Simulation summary

1. molybdenite (MoS₂) (space group P6₃/mmc, no. 194), interstitial C (Cᵢ): HSE06 hybrid DFT (remark: a lower state may be missing; a charge may not be stable; this method missed its lab check) (−/2−) charge transition level below the CBM 0.20 eV
2. interstitial Ag atom in phosphosilicate glass with P/Si ratio 1/8, lowest-energy site per supercell, averaged over supercells: r2SCAN meta-GGA (remark: not checked against measurements; the glass is a bond-switching model; charge or spin leaves the guest in some cells; inside a band) (2+/+) charge transition level above the VBM -0.81 eV
3. vacancy-compensated, anion-doped Pca2₁ Hf₀.₅Zr₀.₅O₂ with C on 3.12% of anion sites and 3.12% of O sites empty, mechanically free, single Hf₁₆Zr₁₆C₂O₆₀ SQS, monodomain, long axis as 1, polarization as 3, sign of P taken from the fluorite reference: r2SCAN+rVV10 piezoelectric tensor component e33 at fixed internal coordinates 0.57 C m⁻², e33^int -1.38 C m⁻², clamped-ion elastic constant C33 441 GPa
4. ZrC (space group Fm-3m, no. 225), Si diffusion via vacancies, substituting for Zr, as a complex with a vacant Zr site: RPBE on r2SCAN geometries (remark: the same calculation in r2SCAN missed its lab check; a lower path may be missing) activation energy for diffusion with a frozen-in vacancy concentration 1.72 eV
5. amorphous InGaZnO_x (In/Ga/Zn molar ratio 3/1/1), O atom (bonded to 3 In and 1 Ga at 1.86 to 2.32 Å), pristine, quenched model 8: LAK on r2SCAN geometries (remark: such values missed their lab check; a learned potential made the glass) ¹⁷O C_Q -2.80 MHz
6. V_O–N complex near the a-Al₂O₃/a-InGaZnO₄ interface, 2.4 Å into the a-InGaZnO₄ from interface 1: r2SCAN meta-GGA (remark: one site in one model; one charge is only metastable; the glass itself may hold the carrier; the defect moves or rebonds away from this site; includes a wider rearrangement of the stack; its depth differs with its charge; the same calculation in HSE06 missed its lab check) trap energy E_T − E_V for the +4/+3 transition, with respect to the a-InGaZnO₄ valence band 2.36 eV
7. α-cristobalite SiO2(101) with 4.9 OCH3 per nm², Ga atom (in C2H6Ga; bonded to 2 C, and to O of the surface) of reacted GaMe3 (split into C2H6Ga (on O) and C2H6 (with CH3 from the slab, with no bond to the surface)), coverage 0.61 per nm²: r2SCAN+rVV10 (remark: other products may be lower) bond distance R(Ga–C) 1.95 Å, Ga(adsorbate)-O(surface) bond distance 1.84 Å, height relative to the topmost heavy atom of the surface before adsorption 0.1 Å
8. ordered Hf₀.₅Zr₀.₅O₂ (space group Pc, no. 7), defect pair of a Ti-for-Hf substitution and a F-for-O substitution (Ti_Hf–F_O), polar orthorhombic phase, Hf and Zr in alternate (001) planes, charge +1, on the O site with 2 Hf at 2.04 to 2.13 Å and 1 Zr at 2.17 Å, atom: Ti with 6 O at 1.87 to 2.25 Å and 1 F at 2.34 Å, part of the defect: r2SCAN meta-GGA ground-state q_Bader(Ti) 2.32 e
9. the reaction Al(CH3)3* → Al(CH3)2* + CH3* on Al-terminated Al3Ta(110) precovered with 17.2 Al per nm², 1.4 nm² cell: harmonic transition-state theory on RPBE//rev-vdW-DF2 (remark: the surface itself rearranges) log₁₀ of the forward rate constant k_f (s⁻¹) at 200 °C 9.7, log₁₀ of the forward rate constant k_f (s⁻¹) at 300 °C 10.2, log₁₀ of the forward rate constant k_f (s⁻¹) at 400 °C 10.5, log10 of the site-normalized backward rate constant in s⁻¹ at unit coverages, 300 °C 10.5, log10 of the reactive uptake coefficient per gas-surface collision at T = 300 °C -7.2
10. rock salt-type Al₀.₆₇Sc₀.₃₃N:Zn,Si (8.33% Zn, 8.33% Si, relative to all cations), fully relaxed, single Al₂₄Sc₁₆Si₄Zn₄N₄₈ SQS: r2SCAN+rVV10 cell volume divided by the number of cation sites 18.84 Å^3
11. first transition state in the aqueous cleavage of the Ge-Ge bond of Ge(OGeH3)3-GeH3 (a cluster model of germanium under its native oxide) by HF, 3 further explicit waters, etchant at 1 mol/L, associative path; at this point: Ge-F forms and 2 H transfers: ωB97M-V/SMD//B3LYP-D4 WBI(Ge–Ge_leaving) 0.91, IAO atomic charge at the Ge centre 1.30 e, partial charge on the leaving germanium from intrinsic atomic orbital analysis 0.30 e, Ge-F Wiberg bond order (forming bond) 0.09
12. short-circuited W(110)/Pca2_1-Hf₀.₅Zr₀.₅O₂(001)/W(110) heterostructure, 8 cation planes thick, ordered alloy, bcc W strained to fit the film, abrupt single-domain model, polarization counted from cubic fluorite, with V in place of all the outermost cations and 1/2 O added for each outermost cation at its top interface: RPBE on r2SCAN+rVV10 geometries (remark: not checked against measurements; an energy is sensitive to spin) energy difference between polarization states (up minus down) -0.33 J/m^2
13. amorphous In-Ga-Zn oxide (In:Ga:Zn = 10:1:1), O atom (bonded to 3 In and 1 Ga; 3.76 Å from the defect) at an O vacancy holding two H (charge 0; as two H on metals; the missing O was bonded to 2 Ga and 1 Zn; nearest metals Ga at 1.6 Å, Ga at 2.1 Å, Zn at 2.1 Å, Ga at 3.2 Å and In at 3.5 Å): r2SCAN meta-GGA (remark: such values missed their lab check; a learned potential made the glass; includes a lasting rearrangement of the glass; the sign means little, as η is near 1) ¹⁷O C_Q -2.43 MHz, η (EFG) 0.96
14. Mo/Si-terminated tetragonal MoSi₂(110) surface with subsurface interstitial N, least strongly bound atom of the N adlayer (5.6 nm⁻², 3 per cell), lowest-energy site at a depth of up to 2.15 Å, other adatoms remaining on the surface: BEEF-vdW on rescaled rev-vdW-DF2 geometries (remark: the same calculation in rev-vdW-DF2 missed its lab check on pure metals; metastable, as a structure with another adatom moved lies lower) energy relative to adsorbed N 1.18 eV
15. aqueous Si–N bond cleavage in Si(NHSiH₃)F₂-NHSiH₃ (Si3N4 cluster model) by H2O with the assistance of H₃PO₄, 3 added explicit waters, c(etchant) = 1 mol/L, along the associative path: ωB97M-V/C-PCM//B3LYP-D4 (remark: this method missed its lab check) ΔG(INT1, adduct) at 25 °C relative to separated reactants 26.2 kJ mol⁻¹
16. elementary step CCCH₂CH₂CHO* + * → CCCH₂CH₂CO* + H* on Ir(100): RPBE//rev-vdW-DF2 activation barrier relative to the adsorbed reactant 0.01 eV
17. amorphous In-Zn oxide (In:Zn = 5:1), O atom (neighbours In at 2.06 Å (which has 5 O), Zn at 2.07 Å (4 O), In at 2.22 Å (6 O), In at 2.26 Å (5 O); 2.63 Å from the defect) at interstitial H (charge -1; as H on metal; nearest metals In at 1.8 Å, In at 2.3 Å, In at 2.5 Å, In at 3.1 Å and In at 3.1 Å): LAK on r2SCAN geometries (remark: such values missed their lab check; a learned potential made the glass; usually not the lowest form at this charge; includes a lasting rearrangement of the glass) ¹⁷O C_Q -1.49 MHz, η (EFG) 0.81
18. alpha-GaN, defect pair of a Ga-site vacancy and a Zn-for-Ga substitution (V_Ga–Zn_Ga), net magnetization 0 μB (q = 0), 1 μB (q = -1), metastable geometry for q = -1: r2SCAN + one-dimensional multiphonon theory with HSE06 coupling (remark: the same atoms are lower as another defect; a lower electronic state was found; such values missed their lab check badly, and real capture can be far faster) electron capture cross section by direct multiphonon emission at 300 K for the defect in charge state 0 4.2e-15 cm²
19. monoclinic ZrO2 (space group P21/c), F on O's site next to Ga on Zr's site, charge -2, on the O site with 3 Zr at 2.05 to 2.16 Å, atom: F with 2 Zr at 2.07 to 2.21 Å, 1 Ga at 2.34 Å and 1 O at 2.46 Å, part of the defect: r2SCAN meta-GGA ground-state q_Bader(F) -0.80 e
20. O₂(ads) → 2 O(ads) on Ru(0001) covered with 5.9 CH₃ nm⁻², cell cross-section 1.02 nm^2: optB88-vdW//rev-vdW-DF2 (remark: the same calculation in rev-vdW-DF2 missed its lab check on clean surfaces' barriers; an adsorbed state may be short-lived) activation barrier relative to the adsorbed reactant 0.03 eV
21. amorphous Ga-Zn mixed oxide with a molar Ga-to-Zn ratio of 5:1, O atom (of a hydroxyl; neighbours Ga at 1.85 Å (which has 4 O), Zn at 2.12 Å (4 O); H at 0.982 Å; 0.98 Å from the defect) at interstitial H (charge +1; as a hydroxyl; nearest metals Ga at 2.3 Å, Zn at 2.4 Å, Zn at 2.8 Å, Ga at 3.0 Å and Ga at 3.3 Å), 1 eV broadening applied, energy calibrant: measured ZnO peak: r2SCAN with half a core hole (remark: such values missed their lab check; a learned potential made the glass) onset energy of the oxygen K-edge NEXAFS spectrum at the 0.25 Mb level 534.01 eV, O K-edge XAS centroid (528–548 eV) 540.15 eV, position of the 1st of 2 absorption peaks at the O K edge 538.3 eV, O K-edge absorption peak energy (2nd of 2 peaks) 541.1 eV
22. am-Ga₂O₃, Ga atom (with a share of the trapped electrons; neighbours O at 1.87, 1.91, 1.96 and 1.99 Å; nearest metal Ga at 2.64 Å; 1.67 Å from the defect) at an O vacancy (charge 0; the missing O was bonded to 3 Ga; nearest metals Ga at 1.7 Å, Ga at 1.7 Å, Ga at 2.1 Å, Ga at 3.1 Å and Ga at 3.2 Å): r2SCAN meta-GGA (remark: such values missed their lab check; a learned potential made the glass) ⁷¹Ga quadrupolar coupling constant C_Q 23.9 MHz, η (EFG) 0.80
23. reaction SiH3Cl* → SiH2Cl* + H* on Si-terminated PtSi(011) (axes b < a < c) precovered with 4.4 PF3 per nm², cell cross-section 1.58 nm^2: harmonic transition-state theory on optB88-vdW//rev-vdW-DF2 (remark: the same calculation in rev-vdW-DF2 missed its lab check on clean surfaces' barriers; the layer rearranges into a lower form than its reference; the layer has a lower arrangement that the search missed; counts from the reactant's rearranged layer; the search may have missed a lower arrangement of the layer) log₁₀ of the forward rate constant k_f (s⁻¹) at 200 °C 9.8, log₁₀ of the forward rate constant k_f (s⁻¹) at 300 °C 10.0, log₁₀ of the forward rate constant k_f (s⁻¹) at 400 °C 10.2
24. aqueous oxidation of the Si-As bond of SiH2(OH)-AsH2 (a cluster model of arsenic-doped silicon) by ClO⁻, concerted oxidation with 3 additional explicit waters, etchant concentration 1 mol L⁻¹: ωB97M-V/SMD//B3LYP-D4 (remark: this method missed its lab check) ΔG(separated reactants → reactant complex) at 25 °C 18.1 kJ mol⁻¹, Gibbs energy of the transition state relative to the separated reactants (Si-O forms, As-O forms, Si-As breaks and O-Cl breaks, 25 °C) 35.5 kJ/mol, Gibbs free energy of the product complex relative to the separated reactants at 25 °C -352.4 kJ mol⁻¹